DFT results

Within r2SCAN+D3(BJ), ZrPtSe<sub>3</sub>Te [P3m1, no. 156] is found to have a calculated electronic band gap of 0.00 eV.

Within r²SCAN, Ni<sub>2</sub>PdSn [P4/mmm, no. 123] is found to have an electronic density of states near the Fermi level (within about 0.4 eV) of 0.723 states/eV per atom, a G<sub>H</sub> of 75.45 GPa, an isotropic Young's modulus in the Voigt–Reuss–Hill (VRH) scheme of 198.4 GPa, a maximum zone-centre phonon frequency ω<sub>max</sub> of the modelled cell of 255.5 cm⁻¹, a VRH Poisson's ratio of 0.315 and a polycrystalline longitudinal sound velocity of 5.209 km/s.

NaCdP [F-43m, no. 216] was studied in MACE-MPA-0 (machine-learned potential) (remark: without LO-TO splitting), where its highest optical phonon frequency at Γ equals 244 cm⁻¹.

Within AM05, ordered Hf<sub>0.5</sub>Zr<sub>1.5</sub>Zn [P4mm, no. 99] (at the lattice parameters of HfZr<sub>3</sub>Cu<sub>2</sub>) is found to have an electronic density of states near the Fermi level (within about 0.2 eV) of 0.997 states/eV per atom.

Mg2SnGeN4 [Pmn21] (-1.5% uniaxial strain along [100]) was studied in HSE, where its volume per atom equals 12.6 Å³ per atom.

Ti<sub>3</sub>S<sub>2</sub>O<sub>4</sub> [C2/m, no. 12] was studied in HSE06+D3(BJ), where its volume per atom equals 14.4 Å³ per atom.

Within GGA-PBEsol, CdB<sub>2</sub>ZrS<sub>3</sub>O<sub>3</sub> [P1, no. 1] is found to have a G<sub>H</sub> of 19.99 GPa, an isotropic Young's modulus in the Voigt–Reuss–Hill (VRH) scheme of 49.91 GPa, a VRH Poisson's ratio of 0.248, a polycrystalline longitudinal sound velocity of 4.067 km/s and an aggregate shear-wave velocity V<sub>S</sub> of 2.353 km/s.

Within PET-OMat-S (machine-learned potential), BaAuAgGe<sub>2</sub> [I-4m2, no. 119] is found to have a bulk modulus K of 59 GPa.

Within EAM (force field), ZrPdCu<sub>4</sub> [F-43m, no. 216] is found to have a volume per atom of 13.4 Å³ per atom.

Within MS0, InAlS3 [R3m] (+0.75% biaxial strain in the (0001) plane) is found to have a calculated lowest direct bandgap of 2.604 eV.

Ti4AsN2S [P-6m2] was studied in r²SCAN, where its bulk resistivity at room temperature equals 23.8 μΩ-cm.

Within r²SCAN, InAl3Ga2N6 [Cm] (+3% biaxial strain in the (001) plane) is found to have a longest center-to-vertex distance in the In coordination polyhedron of 2.200 Å and a strain perpendicular to the (001) plane of -1.688 %.

Within HSE, BaZnIn<sub>3</sub> [I-4m2, no. 119] is found to have a min. optical phonon freq. at Γ (imag. as negative) of 33.17 cm⁻¹.

HfSnS<sub>2</sub> [R-3m, no. 166] was studied in SOGGA, where its ΔH<sub>f</sub> equals -1.15 eV atom⁻¹.

Cu<sub>2</sub>TeI<sub>6</sub> [R-3, no. 148] was studied in r2SCAN+D3(BJ), where its volume per atom equals 35.3 Å³ per atom.

MgAg<sub>4</sub>P<sub>2</sub> [P4<sub>2</sub>/mnm, no. 136] was studied in GGA-PBEsol, where its ΔH<sub>f</sub> equals -0.05 eV atom⁻¹.

PdNi [Pm-3m, no. 221] was studied in WC, where its electronic density of states near the Fermi level (within about 0.2 eV) equals 1.595 states/eV per atom, its mean Fermi speed equals 2.773 10⁵ m/s, its spin polarization near the Fermi level equals -50.89 % and its maximum atom-resolved spin moment equals 0.754 μB.

In2AlP2As [I-4m2] (+1.6% biaxial strain in the (001) plane, other dimensions held) was studied in GGA-PBEsol, where its min. optical phonon freq. at Γ (imag. as negative) equals 59.92 cm⁻¹.

AgIn<sub>3</sub>As<sub>2</sub>Se<sub>2</sub> [P-4m2, no. 115] was studied in SevenNet-l3i5 (machine-learned potential), where its volume per atom equals 29.3 Å³ per atom.

Within r²SCAN, InAl<sub>4</sub>N<sub>2</sub>P<sub>3</sub> [R3m, no. 160] (biaxially strained by +2% in the (10-10) plane) is found to have a volume per atom of 17.7 Å³ per atom.

Within r²SCAN, Ag<sub>2</sub>BiGaTe<sub>4</sub> [I-4, no. 82] is found to have a volume per atom of 34.5 Å³ per atom.

Within PET-MAD-S 1.6+D3(BJ) (machine-learned potential), ZnN6 [P21/c] (+2% biaxial strain in the (001) plane) is found to have a strain energy of 1.305 meV per atom and a mean biaxial stress (tension positive) of 0.745 GPa.

YTe<sub>2</sub> [P4/nmm, no. 129] was studied in HSE, where its volume per atom equals 28.8 Å³ per atom.

MgCd3Hg2Se2Te4 [P1] was studied in r2SCAN+D3(BJ), where its electron effective mass m* equals 0.08 mₑ.

Mg<sub>2</sub>La<sub>4</sub>TlGaN<sub>2</sub> [I4/mmm, no. 139] was studied in r²SCAN (remark: doubtful: the cell and its end members may not have kept one structure), where its ΔE<sub>mix</sub> vs. P4/mmm MgLa<sub>2</sub>TlN and P4/mmm MgLa<sub>2</sub>GaN equals 4.026 meV per atom.

Within GGA-PBEsol, ordered Mg<sub>0.125</sub>Cd<sub>0.875</sub>O [P3m1, no. 156] (remark: without LO-TO splitting) is found to have a highest optical phonon frequency at Γ of 500 cm⁻¹.

Within MACE-MPA-0 (machine-learned potential), Zr<sub>2</sub>NiAl<sub>8</sub> [P4/mmm, no. 123] is found to have a bulk modulus K of 116 GPa.

Within r²SCAN, Zr<sub>2</sub>N [I4<sub>1</sub>/amd, no. 141] (biaxially strained by +1.5% in the (001) plane) is found to have a strain perpendicular to the (001) plane of -1.118 %.

PbGe4C [P3m1] (on the lattice of SnGe4C) was studied in HSE, where its calculated electronic band gap equals 0.00 eV.

Within LDA, Hg4ZnS4Te [Imm2] is found to have a volume per atom of 25.1 Å³ per atom.

Within GGA-PBEsol, TiSi<sub>5</sub>C<sub>6</sub> [P3m1, no. 156] is found to have a stiffness matrix element C13 of 84.89 GPa, a stiffness matrix element C33 of 453.7 GPa, a stiffness matrix element C44 of 53.00 GPa, a VRH Poisson's ratio of 0.283, a polycrystalline longitudinal sound velocity of 10.25 km/s and an aggregate shear-wave velocity V<sub>S</sub> of 5.637 km/s.

Zn2Si2PAs3 [C2] (+1% biaxial strain in the (001) plane) was studied in r²SCAN, where its longest center-to-vertex distance in the P coordination polyhedron equals 2.377 Å and its strain perpendicular to the (001) plane equals -0.667 %.